{"compound": "BaMgSnS4", "space_group": "I-4", "method": "r2SCAN meta-GGA", "m_e* [mₑ]": 0.86}
{"compound": "Tl2Zn3SeS4", "space_group": "R3m", "method": "r2SCAN+rVV10", "m_e* [mₑ]": 0.78}
{"compound": "Be₄P₂Te", "space_group": "I4̄m2, no. 119", "method": "r2SCAN meta-GGA", "m_e* [mₑ]": 0.32}
{"compound": "As₄S", "space_group": "Pmma, no. 51", "method": "r2SCAN+rVV10", "m_e* [mₑ]": 0.28}
{"compound": "Mo₂TeSe₃", "space_group": "P3m1, no. 156", "method": "r2SCAN meta-GGA", "m_e* [mₑ]": 0.66}
{"compound": "WMo2Se2S4", "space_group": "P3m1", "method": "r2SCAN+D4", "m_e* [mₑ]": 0.65}
{"compound": "AgAuBr₂", "space_group": "C2/m, no. 12", "method": "r2SCAN meta-GGA", "m_e* [mₑ]": 0.49}
{"compound": "thallium gallium diselenide", "space_group": "I4/mcm, no. 140", "method": "r2SCAN meta-GGA", "m_e* [mₑ]": 0.38}
{"compound": "Sr₃GeS₄", "space_group": "Cm, no. 8", "method": "r2SCAN+rVV10", "m_e* [mₑ]": 0.38}
{"compound": "YSbO₄", "space_group": "P2/c, no. 13", "method": "r2SCAN meta-GGA", "m_e* [mₑ]": 0.50}
{"compound": "LiSr2AgAs2", "space_group": "P-6m2", "method": "r2SCAN+rVV10", "m_e* [mₑ]": 0.09}
{"compound": "KSnAs", "space_group": "P6₃mc, no. 186", "method": "r2SCAN+rVV10", "m_e* [mₑ]": 0.12}
{"compound": "Ba₂HgWO₆", "space_group": "I4/m, no. 87", "method": "r2SCAN meta-GGA", "m_e* [mₑ]": 0.39}
{"compound": "GePS", "space_group": "C2, no. 5", "method": "r2SCAN+rVV10", "m_e* [mₑ]": 0.90}
{"compound": "CaMnZnP₂", "space_group": "P2/m, no. 10", "method": "r2SCAN meta-GGA", "m_e* [mₑ]": 0.64}
{"compound": "BaSb2O4", "space_group": "C2/m", "method": "r2SCAN meta-GGA", "m_e* [mₑ]": 1.51}
{"compound": "RbAgTe", "space_group": "P4/nmm, no. 129", "method": "r2SCAN meta-GGA", "m_e* [mₑ]": 0.19}
{"compound": "Mg₂MnAs₂", "space_group": "P3̄m1, no. 164", "method": "r2SCAN+rVV10", "m_e* [mₑ]": 0.55}
{"compound": "hafnium triselenide", "space_group": "P2₁/m, no. 11", "method": "r2SCAN meta-GGA", "m_e* [mₑ]": 0.32}
{"compound": "GaSCl", "space_group": "Pnnm, no. 58", "method": "r2SCAN+D4", "m_e* [mₑ]": 0.42}
{"compound": "beta-hafnium nitride iodide", "method": "r2SCAN meta-GGA", "m_e* [mₑ]": 0.93}
{"compound": "RbFeSeS", "space_group": "Immm", "method": "r2SCAN+rVV10", "m_e* [mₑ]": 6.05}
{"compound": "GaSn₂I₅", "space_group": "I4/mcm, no. 140", "method": "r2SCAN+rVV10", "m_e* [mₑ]": 0.33}
{"compound": "Ga₂GeSe₂", "space_group": "P3m1, no. 156", "method": "r2SCAN+rVV10", "m_e* [mₑ]": 0.13}